Simulation summary

Task: estimate the r2SCAN+rVV10 result for one Cd atom on free-standing pristine monolayer 1H-MoSe2 (remark: this method missed its lab check).
Answer: E_ads at the most favorable site, referenced to the isolated atom, positive for binding 0.25 eV, saddle-point energy for passing through, measured from the free-atom limit 4.89 eV, formation energy at the most stable site, referenced to bulk Cd 1.08 eV and E_f of the penetration transition state (μ_Cd = bulk Cd) 6.21 eV

Q: What does hybrid DFT (HSE06) give for Ti-doped polar orthorhombic ZrO2 (Pca2₁) with Ti on 6.25% of cation sites (stress-free, one quasi-random Zr30Ti2O64 cell) (remark: not checked against measurements)?
A: The one third of the trace of the optical dielectric tensor is 4.75.

Task: estimate the r2SCAN+rVV10//rev-vdW-DF2 result for the reaction SiHCl3(a) → SiHCl2(a) + Cl(a) on PtSi(011), Si termination, b < a < c axis convention (remark: the same calculation in rev-vdW-DF2 missed its lab check; the saddle is mainly another motion than the bond's breaking).
Answer: forward barrier E_a,fwd, referenced to the adsorbed reactant 0.49 eV and transition-state level on the energy profile, with the gas-phase reactant as zero 0.07 eV

Q: What does DFT (r2SCAN) give for an O vacancy decorated with 2 F near the interface of amorphous SiO2 on amorphous InGaZnO4 (model no. 2) (5.7 Å into the amorphous SiO2 from interface 2) (remark: one site in one model; shallow levels aren't counted)?
A: The most stable charge state over the full E_F range of the a-InGaZnO4 bandgap is 0.00 e.

Task: estimate the HSE06 on r2SCAN geometries result for ordered Al-for-Ga substitution (1 per 4 Ga sites) in gallium arsenide in F-43m (neutral Ga3AlAs4 cell of symmetry P-43m, in tension along [111], other stresses relaxed) (remark: on a coarse k-mesh that may miss the band edges).
Answer: band gap at the r2SCAN peak stress (highest occupied to lowest unoccupied level, zero if the solute adds carriers) 0.33 eV

Q: What does r2SCAN+rVV10 give for single Pd atom on suspended single-layer 1H-MoSe2 with one V_Se in the top face (where it lands from above)?
A: The net atomic charge of Pd from Bader analysis is -0.25 e, the Hirshfeld moment on Pd is 0.00 μB, the M_tot is 0 μB and the shortest Pd–Mo interatomic distance is 2.65 Å.

Q: What does r2SCAN on HSE06 geometries give for a defect pair of the Cr interstitial and Al on a lattice site in silicon (charge 0, spin 5/2, about C3v symmetry, nucleus: Cr with 9 Si at 2.50 to 2.77 Å and 1 Al at 2.51 Å, part of the defect and with the most spin) (remark: transition-metal guests' couplings missed their lab check; the orbital term is left out, and may be large; in a test radical the isotropic part was over 25% off the all-electron value)?
A: The ⁵³Cr isotropic hyperfine parameter a is 7.63 MHz and the anisotropic hyperfine constant b of ⁵³Cr (A∥ = a + 2b) is 0.05 MHz.

Q: What does PBEsol on r2SCAN+rVV10 geometries give for a shorted capacitor of tetragonal (P4mm) PbTiO3 (001) between SrO-ended SrRuO3(001) electrodes (17 cation planes thick, ending in TiO2, at -1% biaxial strain, cubic perovskite SrRuO3 strained to fit the film, abrupt single-domain model) (remark: the same calculation in r2SCAN+rVV10 missed its lab check; sensitive to spin; carriers spilled into the film in r2SCAN+rVV10, so barriers and fields reflect a pinned band edge, not the interface; includes any change in the interface's bonding)?
A: The change in electron Schottky barrier height on polarization reversal (P away from minus toward the electrode) is 1.48 eV.

Q: What does r2SCAN+rVV10 give for HfCl4 adsorbed on a full inhibitor layer of (dimethylamino)trimethylsilane (bound by SiMe3(NMe2) + H* → SiC3H9* + C2H7N; 2.8 per nm²) on amorphous SiO2 with 4.1 OH/nm² (1.45 nm² cell) (remark: one patch of a glass that a learned potential made; the slab has a lower form)?
A: The nearest-neighbor distance from the molecule's Hf to inhibitor C is 2.93 Å, the height of the precursor's Hf relative to the undisturbed layer's topmost non-H atom is 0.3 Å and the net molecular charge in the adsorbed state (Bader partitioning) is -0.02 e.

Task: estimate the r2SCAN+rVV10 result for baddeleyite-type (P21/c) HfO2 with Si substituting 6.25% of the cations and uncompensated vacancies on 1.56% of the O sites (stress-free, one quasi-random Hf30Si2O63 cell) (remark: not checked against measurements).
Answer: direction-averaged clamped-strain static permittivity 17.4, one third of the trace of the optical dielectric tensor 4.58, ε_min^S (static, smallest principal value) 14.8, intermediate principal component of the static permittivity tensor (clamped) 17.7 and largest principal static dielectric constant at fixed strain 19.8

Q: What does LAK ΔSCF on r2SCAN geometries give for an Al atom (bonded to 2 O at 1.80 to 1.85 Å, 3 W at 2.61 to 3.24 Å and 1 Al at 2.81 Å; 2.1 Å into the amorphous Al2O3 from the electrode's outer plane) in a stack of W(110)/amorphous Al2O3/W(110) stack (remark: atoms' shifts narrowly missed their lab check; one small model of the interface; the stack has a lower, rebuilt form; the oxide's binding energies are probably too high)?
A: The XPS binding energy of Al 2p with respect to the Fermi level, calibrated to a single experimental line is 73.15 eV.

Task: estimate the DFT (r2SCAN) result for an In atom (with a share of the trapped electrons; neighbours O at 2.12, 2.15, 2.20 and 2.25 Å; nearest metal Ga at 2.64 Å; 2.21 Å from the defect) at an O vacancy (charge 0; the missing O was bonded to 3 In and 1 Ga; nearest metals Ga at 1.7 Å, In at 2.2 Å, In at 2.5 Å, In at 2.6 Å and Zn at 3.1 Å) in amorphous 1:3:2 indium-gallium-zinc oxide (remark: a learned potential made the glass).
Answer: Δn_s in the atomic sphere relative to the same atom without the defect 0.09

Q: What does B3LYP-D4/C-PCM give for the fourth transition state in the aqueous cleavage of the Ge-Si bond of GeH2(OH)-SiH3 (a cluster model of SiGe) by F⁻ (3 further explicit waters, etchant at 1 mol/L, associative path; at this point: H transfer)?
A: The Ge–Si distance to the leaving group is 4.361 Å and the magnitude of the imaginary frequency ν‡ is 1050 cm-1.

Q: What does RPBE ΔSCF on r2SCAN+rVV10 geometries give for an N atom (in N2; bonded to N) of reacted N2O (split into N2 (on Co) and O (on Si)) on Si-terminated bare CoSi2(111) surface (outermost trilayer Si-Co-Si) (coverage 0.91 per nm²) (remark: its lab check passed, but had no case like this; other products may be lower)?
A: The Fermi-referenced N 1s XPS binding energy calibrated to a single measured peak is 398.47 eV.

Task: estimate the r2SCAN+rVV10 result for a C atom (bonded to 3 H and C) of gaseous iodoethane (EtI) (isolated molecule).
Answer: d(C–H) 1.09 Å and d(C–C) 1.51 Å

Q: What does HSE06 on r2SCAN geometries give for the O atom (of those within 4 Å) whose 1s level changes most at an O vacancy holding two H (charge 0) in amorphous InGaZnO4 with a low mass density of 4.75 g cm⁻³ (remark: such values missed their lab check; a learned potential made the glass)?
A: The unsigned ¹⁷O QCC (C_Q), avg. of 8 sites is 4.24 MHz, the min abs(C_Q) of ¹⁷O over 8 sites is 2.41 MHz, the unsigned ¹⁷O QCC (C_Q), max. over 8 sites is 5.48 MHz and the 1σ scatter of absolute ¹⁷O C_Q values over 8 sites is 1.22 MHz.

Task: estimate the B2GP-PLYP-D3(BJ)//ωB97X-D3(BJ) result for the gas-phase electron–WOI2 collision process yielding the WI2⁺ fragment ion, a neutral O atom and 2 free electrons (remark: not checked against measurements).
Answer: 0 K thermochemical threshold energy 15.44 eV

Q: What does transition-state theory on r2SCAN-D4//PBE0-D3(BJ) give for the gas-phase reaction AlMeCl2 + NH3 → AlCl2(NH2) + CH4 (remark: not checked against measurements; the barrier from the reactants' complex may be much higher)?
A: The common logarithm of the pseudo-unimolecular rate constant in s⁻¹ at 200 °C with the co-reactant at 100 Pa is 2.7, the common logarithm of the pseudo-unimolecular rate constant in s⁻¹ at 300 °C with the co-reactant at 100 Pa is 2.6 and the common logarithm of the pseudo-unimolecular rate constant in s⁻¹ at 400 °C with the co-reactant at 100 Pa is 2.6.

Q: What does HSE06 ΔSCF on r2SCAN+rVV10 geometries give for a surface Al atom (bonded to 3 O, and to N of the adsorbate; 0.3 Å above the adsorbate-free surface's top heavy atom; one of 3 alike) beside intact adsorbed Zr(NEtMe)4 on bare alpha-Al2O3 (0001) (coverage 0.73 per nm²) (remark: its lab check passed, but had no case like this)?
A: The Al 2p3/2 chemical shift referenced to the substrate's own Al 2p3/2 line is -0.64 eV.

Task: estimate the DFT (LDA) result for Ti-doped polar orthorhombic ZrO2 (Pca2₁) with Ti on 6.25% of cation sites ((111) film at +1% biaxial strain, one quasi-random Zr30Ti2O64 cell, single domain, axis 1 the long one and 3 along the polarization as counted from fluorite) (remark: not checked against measurements).
Answer: d33,eff of a clamped film along the film normal -0.81 pm/V

Task: estimate the LC-ωPBE-D3(BJ)/SMD//B3LYP-D4 result for Si–C bond cleavage by aqueous HF2⁻ in the low-k organosilicate cluster model SiF3-CH3 (2 further explicit waters, etchant at 1 mol/L, associative path) (remark: this method missed its lab check; the change with temperature is unreliable).
Answer: log10 of the Eyring rate constant per bond (s⁻¹) at 80 °C and 1 M etchant -7.3

Q: What does scalar-relativistic r2SCAN give for an isolated system of one neutral scandium atom and one neutral rubidium atom (lowest electronic state found)?
A: The highest occupied molecular orbital energy at a separation of 1.2 Å is -3.08 eV, the highest occupied molecular orbital energy at a separation of 1.3 Å is -2.89 eV, the highest occupied molecular orbital energy at a separation of 1.4 Å is -2.71 eV, the highest occupied molecular orbital energy at a separation of 1.5 Å is -2.63 eV, the highest occupied molecular orbital energy at a separation of 1.6 Å is -2.72 eV and the highest occupied molecular orbital energy at a separation of 1.8 Å is -2.55 eV.

Q: What does B3LYP-D4/C-PCM with no outer waters give for aqueous CH3O3S⁻ (singlet; ligand, in any protonation state: methanesulfonate)?
A: The vibrational zero-point energy is 131.2 kJ mol⁻¹.

Task: estimate the CCSD(T)//ωB97X-D3(BJ) result for gaseous SbH2(NMe2) (name: (dimethylamido)dihydridoantimony) (remark: not checked against measurements; the ion is at best metastable).
Answer: adiabatic electron affinity -0.19 eV and vertical electron detachment energy of the anion 0.89 eV

Q: What does ωB97M-V//ωB97X-D3(BJ) give for the gas-phase dissociation GeCl2(OMe)⁻ → GeCl(OMe) + Cl⁻ (remark: not checked against measurements)?
A: The ΔE_diss(0 K) is 1.77 eV.

Q: What does r2SCAN+rVV10 with PBEsol's Born charges and ε∞ give for anatase-structured TiO2 ((001) film at +3% biaxial strain, space group P41212, the ideal anatase cell's axes a ≤ b, single domain at 0 K and fixed strain) (remark: this method missed its lab check)?
A: The mean static relative permittivity is 74.3, the static k value in the film thickness direction is 39.2, the static κ along the a axis is 91.9, the static relative permittivity along the b axis is 91.9 and the static ε_r along c is 39.2.

Task: estimate the PBEsol + Boltzmann transport with a constant mean free path result for CsCl-type InRh (r2SCAN structure) (remark: the same calculation in r2SCAN missed its lab check; the lattice has imaginary phonons at 295 K in one or more functionals; the mean Hall coefficient's sign depends on the scattering that is assumed).
Answer: ordinary Hall effect (OHE) coefficient at 295 K (weak field, negative for electrons) -1.75 ×10⁻¹⁰ m³/C

Task: estimate the r2SCAN ΔSCF result for an In atom (neighbours O at 2.11, 2.11, 2.18 and 2.20 Å; H at 1.86 Å; nearest metal Zn at 3.03 Å; 1.86 Å from the defect) at an O vacancy holding one H (charge +1; as H on metal; the missing O was bonded to 2 In and 1 Zn; nearest metals Zn at 1.9 Å, In at 1.9 Å, In at 2.1 Å, Zn at 3.4 Å and Zn at 3.5 Å) in amorphous In-Zn oxide (In:Zn = 1:1) (remark: not checked against measurements; a learned potential made the glass; without the cell's charged background, about 0.2 eV higher per unit of positive charge).
Answer: In 3d core-level binding energy shift relative to the In average in the defect-free film 0.34 eV

Q: What does rev-vdW-DF2 give for SiCl4* → SiCl3* + Cl* on Ir(111) (remark: this method missed its lab check; the saddle is mainly another motion than the bond's breaking)?
A: The forward barrier E_a,fwd, referenced to the adsorbed reactant is 0.53 eV and the transition-state level on the energy profile, with the gas-phase reactant as zero is 0.06 eV.

Q: What does RPBE give for a single Cu adatom on Cu(100) under 1.5% of biaxial compression (remark: the same calculation in r2SCAN+rVV10 missed its lab check on metal adatoms)?
A: The E_b of the adatom relative to the free atom (negative = bound) is -2.477 eV.

Q: What does RPBE//rev-vdW-DF2 give for the reaction Si(CH3)(N(CH3)2)* → N(CH3)2* + SiCH3* on Mo(110) (remark: not checked against measurements)?
A: The surface reaction energy ΔE, each adsorbate in its own cell is -0.56 eV.

Task: estimate the r2SCAN with HSE06 band edges result for a Ga-on-Ge substitution in α-quartz germanium dioxide in P3121 (with the pure elements as reservoirs) (remark: not checked against measurements).
Answer: defect formation energy at mid-gap 1.17 eV and stable charge state q at midgap E_F -1 e